crystal & system & method & remark & result \\
\hline
the reaction Ni(dmap)2* + H* → Ni(dmap)* + Hdmap* on Al-terminated Ni2Al3(10-11) & Hdmap: 1-dimethylamino-2-propanol, dmap: 1-dimethylamino-2-propoxide & optB88-vdW//rev-vdW-DF2 & this method puts whole depositions too far uphill & reaction energy (each species adsorbed separately) 0.95 eV \\
CHCCHCHCCH$_2$C* fragmentation step giving CHCCHCHC* + CH$_2$C* on an Ir(100) slab & - & optB88-vdW//rev-vdW-DF2 & not checked against measurements & reaction energy (each species adsorbed separately) 0.26 eV \\
cleavage of the bond between Al and one N(CH$_3$)$_2$ ligand in Al(N(CH$_3$)$_2$)2(Me-amd)* yielding Al(N(CH$_3$)$_2$)(Me-amd)* and N(CH$_3$)$_2$* on the Al/Ru termination of RuAl(110) & Me-amd: N,N'-dimethylacetamidinate & r2SCAN+rVV10//rev-vdW-DF2 & this method puts whole depositions too far uphill; the slab's lower magnetic state isn't used & reaction energy (each species adsorbed separately) -0.26 eV \\
reaction MoH2Cp2* → MoH2(Cp)* + (Cp)* on Mo/Si-terminated tetragonal MoSi2(110) & - & optB88-vdW//rev-vdW-DF2 & this method puts whole depositions too far uphill & reaction energy (each species adsorbed separately) -0.13 eV \\
the reaction cyclo[CH2CH2CH2CH2CH2CH]* → cyclo[CH2CH2CH2CH2CHCH]* + H* on Si/Ti-terminated Ti5Si3(0001) & - & r2SCAN+rVV10//rev-vdW-DF2 & not checked against measurements; run without spin, with rev-vdW-DF2's change with spin added; the program warned about an electronic state & reaction energy (each species adsorbed separately) -0.69 eV \\
the reaction NH2NH* → NHNH* + H* on Rh(100) & - & rev-vdW-DF2 & not checked against measurements & reaction energy (each species adsorbed separately) -0.76 eV \\
OH-terminated α-cristobalite SiO$_2$(101) with 4.9 OH nm⁻² as single silanols & reaction O-InEt2* + H2O → O-InEt(OH)* + C2H6 (co-reactant's ligand exchange; following O-H* + InEt3 → O-InEt2* + C2H6; the grafted In is bonded to one O and one OH of the surface), 1.63 nm² cell & HSE06-D3(BJ)//r2SCAN+rVV10 with a CCSD(T) cluster correction & not checked against measurements & reaction energy (from the separated reactants to the separated products) -0.32 eV; reaction energy (from the separated reactants to the adsorbed products, before desorption) -0.63 eV; desorption energy of the gaseous product 0.31 eV \\
hydroxylated tetragonal SrTiO$_3$(001), SrO-terminated, with 3.3 OH bridging two Sr and 3.3 lattice OH per nm² & etch step *Sr + *OH + HF(g) + HF(g) → *Sr-F + HF(g) + H2O(g) (HF turning OH into H2O, with a second HF as the proton's relay, with its F going to Sr), 1.21 nm² cell & rev-vdW-DF2//r2SCAN+rVV10 & not checked against measurements; other bonds change too; the surface is metastable, as it has a lower form & reaction energy (from the separated reactants to the separated products) -0.09 eV; reaction energy (from the separated reactants to the adsorbed products, before desorption) -2.75 eV \\